r²SCAN+rVV10 predicts that a single In adatom on monolayer 1T-SnS2 (unreacted with the surface) (remark: this method missed its lab check) has a binding energy against the free atom (positive if bound) of 2.37 eV. HSE06 (relaxed in HSE06) gives interstitial O in amorphous In-Ga-Zn oxide (In:Ga:Zn = 4:1:1) (at a site where it rests at charge 0 as a peroxide ion, with O bonded to Zn at 2.01 Å, In at 2.21 Å, In at 2.65 Å, and O bonded to In at 2.20 Å, In at 2.26 Å) (remark: a learned potential made the glass; not checked against measurements, and a related check on crystals missed; one site in one model; includes a lasting rearrangement of the glass) an effective correlation energy U of -1.07 eV.